{"compound": "bixbyite In2O3", "space_group": "Ia-3", "system": "P on O's site, charge +2, spin 1/2, about C1 symmetry, nucleus: In with 5 O at 2.09 to 2.22 Å and 1 P at 2.64 Å, 2.64 Å from the atom with the most spin", "method": "PBEsol on HSE06 geometries", "remark": "this charge is never the stable one; the isotropic part lacks core polarization", "isotropic ¹¹⁵In hyperfine coupling a [MHz]": 50.6, "axial ¹¹⁵In hyperfine coupling b (A∥ = a + 2b) [MHz]": 11.8}